Compound & Space group & Case & Method & Remark & Result \\
\hline
GaInN2 & Pmc2_1 & single Ga ↔ In site swap, charge: 0 & r2SCAN & - & E_f (close antisite pair) 0.15 eV \\
TiGeTe6 & C2/m & (20-1) surface, ending in Te over Te and Te, from the bulk band edges & HSE06 & - & conduction band minimum below the vacuum level 4.36 eV \\
Zr4CO & P2/m & (001) surface, ending in half a plane of O over Zr & r2SCAN & - & direction-averaged surface stress (tensile positive) 0.5 N/m \\
strontium hydroxide(101) surface & Pnma & top layer half a plane of O, then 2 H & r2SCAN & - & surface energy γ 0.33 J/m2 \\
Zn3MgS4 & I-42m & point defect Zn_S & r²SCAN with HSE06 band edges & - & E_ZPL (hole capture, initial charge +1) 1.89 eV; Franck–Condon shift for hole capture at charge +1 0.77 eV; mean phonon energy of the q → q + 1 hole-capture transition with q = +1 22 meV; HR factor S, lower limit (h⁺ capture, charge state +1) 35.5; classical activation barrier to radiationless hole capture at a centre of charge +1 0.41 eV; PL peak position for radiative hole capture by the +1 charge state 1.12 eV \\
Al3Mo(001) surface & C2/m & top layer Al, then Al and Mo & r2SCAN & - & direction-averaged surface stress (tensile positive) 1.1 N/m \\
Sr(GdxY1−x)2O4 (x = 0.875) & Pnma & random mixed crystal & r2SCAN & - & mixing energy 0.5 meV/atom; mixing enthalpy interaction parameter 0.017 eV per shared site; net spin magnetic moment per atom 0.00 Bohr magnetons per atom; density ρ 7.07 g cm⁻³; relative volume deviation from Vegard's law 0.0 % \\
Mg3MnO8B2(111) surface & C2/m & top layer O, then half a plane of Mg2B2, O, O, O and MgMn & r²SCAN+U & - & surface energy γ 1.24 J/m2 \\
polar orthorhombic hafnia & Pca2_1 & point defect Mg_Hf & HSE06 & the host may rearrange around Mg_Hf(0) & net spin magnetic moment ms at defect charge 0 0 Bohr magnetons \\
CoCrSi(101) surface & Pnma & top layer CrSi, then Cr, from the bulk band edges & HSE06 & - & ionization potential 4.21 eV \\
thoria & - & oxygen vacancy (V_O) diffusion, fluorite-type, q=+2 & CCSD(T) embedded in RPA+ & not checked against measurements & activation energy for one nearest-neighbor hop (2.80 Å) 0.77 eV \\
Mg5SeS4 & I4/mmm & single S ↔ Se site swap, charge: 0 & r2SCAN & - & E_f (close antisite pair) -0.08 eV \\